First-principles data

* rhombohedral ordered Sn0.5Ge0.5 (R-3m, #166), at 0.5 GPa: MS0 electronic density of states near the Fermi level (within about 0.2 eV) 0.151 states/eV per atom, average v_F 5.244 10⁵ m/s
* TiHf2NbC4 (Pmm2), on the lattice of TiTa2NbC4: DFT-LDA electronic density of states near the Fermi level (within about 0.2 eV) 0.231 states/eV per atom
* tetragonal Au2Pd (I4/mmm, #139): r2SCAN meta-GGA electronic density of states near the Fermi level (within about 0.2 eV) 0.270 states/eV per atom, average v_F 9.809 10⁵ m/s, free-carrier plasma energy averaged over all directions 6.637 eV, bare in-plane plasma frequency ω_p,ab 6.328 eV, ħω_p,c 7.215 eV, ρ_0λ averaged over transport directions 11.56 10⁻¹⁶ Ω m²
* orthorhombic Ca2PdGe (Amm2, #38): r2SCAN meta-GGA electronic density of states near the Fermi level (within about 0.2 eV) 0.557 states/eV per atom, average v_F 4.045 10⁵ m/s, free-carrier plasma energy averaged over all directions 3.614 eV, ρ_0λ averaged over transport directions 19.44 10⁻¹⁶ Ω m²